Calculated properties

According to MACE-MPA-0 (machine-learned potential), Al₄Nb₂Dy in I4/mmm has a formation energy of -0.4 eV per atom. According to r2SCAN, Zn₇Ru in Fm3̄m (uniaxial [001] strain of +2%) has a density of 8.381 g/cm³, a mean distance to the nearest neighbour of 2.671 Å, a shortest distance from Ru to its first shell of neighbours of 2.671 Å, a longest distance from Ru to its first shell of neighbours of 2.707 Å and a mean transverse strain of -0.702 %. At the BEEF-vdW level, TlCuSe₂ in P4̄m2 shows an elastic constant C44 of 22.01 GPa, a Poisson's ratio (Hill average) of 0.334, a longitudinal speed of sound in a polycrystal of 3.104 km/s, a transverse speed of sound in a polycrystal of 1.550 km/s and an elastic Debye temperature of 171.3 K. According to MS-B86bl, ordered GaAs₀.₇₅Sb₀.₂₅ in R3m (with the lattice vectors of In₄As₃Sb) has a density of states within about 0.2 eV of the Fermi level of 0.047 states/eV per atom. According to SCAN+rVV10, LuNi2Al5 in Immm (remark: doubtful: it includes the strain energy of another functional's geometry) has a formation energy of -0.6 eV per atom. At the rVV10 level, C₆H₁₅N₃O₇ in P2₁ (under 3 GPa pressure) (remark: without LO-TO splitting) shows a highest zone-center phonon of 3361 cm⁻¹. At the PBEsol level, CrV₂TiN₄ in P2/m shows a density of states within about 0.4 eV of the Fermi level of 0.684 states/eV per atom, a spin polarisation near the Fermi level of 20.71 % and a largest spin moment on one atom of 1.994 μB. At the GW (G0W0 from PBE) level, Mg₂GeTe₄ in I4̄2m (with the lattice vectors of Mg₂SiTe₄) shows a computed smallest direct gap of 2.495 eV. At the r2SCAN+rVV10 level, TiCr₄C₅ in R3̄m shows a density of states within about 0.2 eV of the Fermi level of 0.312 states/eV per atom, a spin polarisation near the Fermi level of 54.44 % and a largest spin moment on one atom of 2.000 μB. According to SOGGA11, CeYAg4In2 in P4/mmm (remark: doubtful) has a magnetic moment of 0.1 μB per atom. According to r2SCAN, In₃Cd₂ZnTa in C2/m has a mean distance from the Ta site to its 12 nearest neighbours of 2.996 Å. At the HSE06 level, Ba3GeSe4 in P4/mmm shows an onset of strong absorption (10 per μm) of 2.012 eV, a reflectance at 589 nm of 33.70 %, a refractive index at 589 nm of 3.476, an extinction coefficient at 589 nm of 0.968, a refractive index at 193 nm of 2.084 and an extinction coefficient at 193 nm of 1.228.